Calculated properties

Task: estimate the DFT-r2SCAN result for a (010)-oriented surface of monoclinic ordered Sn₀.₅Ge₀.₅Te (Cm) (6.4 Å thick layer).
Answer: mean nearest-neighbour (NN) spacing 2.750 Å, height difference between the highest and lowest nuclei in the film 4.201 Å and minimum interatomic distance 2.528 Å

Q: What does DFT-PBEsol give for a (110)-oriented surface of orthorhombic TiSiGe (F222) (4.2 Å thick layer)?
A: The mean nearest-neighbour (NN) spacing is 2.496 Å, the height difference between the highest and lowest nuclei in the film is 3.226 Å and the minimum interatomic distance is 2.490 Å.

Q: What does DFT-PBEsol give for a (100) slab of TaAsP (approximately 12 Å thick, indexed in the ordered unit cell, with Bi on the outermost As sites)?
A: The mean nearest-neighbour (NN) spacing is 2.568 Å, the thickness between the outermost atoms is 10.99 Å and the nearest-neighbour distance from a substitution site to the rest of the slab is 3.075 Å.

Q: What does rev-vdW-DF2 give for a freestanding sheet of triclinic PdPtSe₂S₂ (P1̄) (2L)?
A: The mean nearest-neighbour (NN) spacing is 2.304 Å, the thickness between the outermost atoms is 5.703 Å and the mean interlayer d-spacing is 3.959 Å.

Q: What does DFT-PBE give for the (010) surface of RuNi3N (C2/m) (5.9 Å film)?
A: The mean nearest-neighbour (NN) spacing is 1.834 Å, the height difference between the highest and lowest nuclei in the film is 5.440 Å and the minimum interatomic distance is 1.729 Å.

Task: estimate the DFT-PBEsol result for a (110)-oriented surface of orthorhombic CoPd₂Ni (Pmm2) (8.5 Å thick layer).
Answer: mean nearest-neighbour (NN) spacing 2.467 Å, height difference between the highest and lowest nuclei in the film 6.509 Å and minimum interatomic distance 2.427 Å

Q: What does DFT-PBEsol give for a (101̄0)-oriented surface of hexagonal TaN (tantalum mononitride) (P6₃/mmc) (5.0 Å thick layer)?
A: The mean nearest-neighbour (NN) spacing is 2.123 Å, the height difference between the highest and lowest nuclei in the film is 3.787 Å and the minimum interatomic distance is 2.110 Å.

Task: estimate the DFT-PBEsol result for a (101̄0)-oriented surface of MgZn2-type ZrRu₂ (4.4 Å thick layer).
Answer: mean nearest-neighbour (NN) spacing 2.584 Å, height difference between the highest and lowest nuclei in the film 3.092 Å and minimum interatomic distance 2.384 Å

Q: What does DFT-PBE give for a (100) slab of WGeSi (thickness ≈ 8 Å, Pt substituted for the outermost Ge)?
A: The mean nearest-neighbour (NN) spacing is 2.604 Å, the thickness between the outermost atoms is 6.697 Å and the nearest-neighbour distance from a substitution site to the rest of the slab is 2.639 Å.

Q: What does rev-vdW-DF2 give for a freestanding sheet of tetragonal PbFI (P4/nmm) (2L)?
A: The mean nearest-neighbour (NN) spacing is 2.832 Å, the thickness between the outermost atoms is 15.30 Å and the mean interlayer d-spacing is 9.126 Å.

Task: estimate the DFT-PBEsol result for a (100)-oriented surface of rutile stannic oxide (4.8 Å thick layer).
Answer: mean nearest-neighbour (NN) spacing 2.017 Å, height difference between the highest and lowest nuclei in the film 4.462 Å and minimum interatomic distance 2.011 Å

Q: What does DFT-PBE give for a (112̄0)-oriented surface of rhombohedral TaNbMo₃ (R3m) (9.1 Å thick layer)?
A: The mean nearest-neighbour (NN) spacing is 2.680 Å, the height difference between the highest and lowest nuclei in the film is 6.764 Å and the minimum interatomic distance is 2.635 Å.

Task: estimate the DFT-PBE result for a (112̄0)-oriented surface of rhombohedral PdAu (R3̄m) (10.1 Å thick layer).
Answer: mean nearest-neighbour (NN) spacing 2.793 Å, height difference between the highest and lowest nuclei in the film 8.546 Å and minimum interatomic distance 2.748 Å

Q: What does PBE+D3(BJ) give for a sheet of CrCo3O8 (R-3m) (1 layer)?
A: The mean nearest-neighbour (NN) spacing is 1.878 Å, the thickness between the outermost atoms is 1.917 Å and the a-axis lattice constant is 5.627 Å.

Q: What does PBE+D3(BJ) give for a freestanding sheet of monoclinic WReSe₄ (Cm) (layer number N = 1)?
A: The mean nearest-neighbour (NN) spacing is 2.520 Å, the thickness between the outermost atoms is 3.638 Å, the a-axis lattice constant is 3.204 Å and the unit-cell parameter b is 5.732 Å.

Task: estimate the DFT-r2SCAN result for a (001)-oriented surface of orthorhombic InCl (indium(I) chloride) (Cmcm) (20.3 Å thick layer).
Answer: mean nearest-neighbour (NN) spacing 2.807 Å, height difference between the highest and lowest nuclei in the film 17.50 Å and minimum interatomic distance 2.713 Å

Task: estimate the DFT (LDA) result for the (010) surface of SnGeSiN4 (P21/m) (6.2 Å film).
Answer: mean nearest-neighbour (NN) spacing 1.753 Å, height difference between the highest and lowest nuclei in the film 5.212 Å and minimum interatomic distance 1.631 Å

Q: What does DFT-PBEsol give for a (001)-oriented surface of rock salt NaCl (14.0 Å thick layer)?
A: The mean nearest-neighbour (NN) spacing is 2.780 Å, the height difference between the highest and lowest nuclei in the film is 11.30 Å and the minimum interatomic distance is 2.753 Å.

Q: What does DFT-r2SCAN give for a (110)-oriented surface of chalcopyrite LGSe (6.2 Å thick layer)?
A: The mean nearest-neighbour (NN) spacing is 2.376 Å, the height difference between the highest and lowest nuclei in the film is 4.688 Å and the minimum interatomic distance is 2.254 Å.

Task: estimate the DFT-PBE result for a (110)-oriented surface of orthorhombic ordered Zr₀.₅Ti₀.₅Si₂ (F222) (8.6 Å thick layer).
Answer: mean nearest-neighbour (NN) spacing 2.543 Å, height difference between the highest and lowest nuclei in the film 7.728 Å and minimum interatomic distance 2.449 Å

Q: What does DFT-PBEsol give for a (0001)-oriented surface of hexagonal LaAu₃ (P6₃/mmc) (7.1 Å thick layer)?
A: The mean nearest-neighbour (NN) spacing is 2.924 Å, the height difference between the highest and lowest nuclei in the film is 4.627 Å and the minimum interatomic distance is 2.885 Å.

Q: What does DFT-PBEsol give for a (010)-oriented surface of orthorhombic Ta₂WCN₂ (Amm2) (13.2 Å thick layer)?
A: The mean nearest-neighbour (NN) spacing is 2.160 Å, the height difference between the highest and lowest nuclei in the film is 11.53 Å and the minimum interatomic distance is 2.076 Å.

Q: What does DFT-PBE give for the (11-20) surface of Y3In2N5 (R-3m) (5.2 Å film)?
A: The mean nearest-neighbour (NN) spacing is 2.194 Å, the height difference between the highest and lowest nuclei in the film is 3.363 Å and the minimum interatomic distance is 2.117 Å.

Q: What does DFT-PBEsol give for the (11-20) surface of ScInAlN3 (P3m1) (7.8 Å film)?
A: The mean nearest-neighbour (NN) spacing is 2.065 Å, the height difference between the highest and lowest nuclei in the film is 6.540 Å and the minimum interatomic distance is 1.896 Å.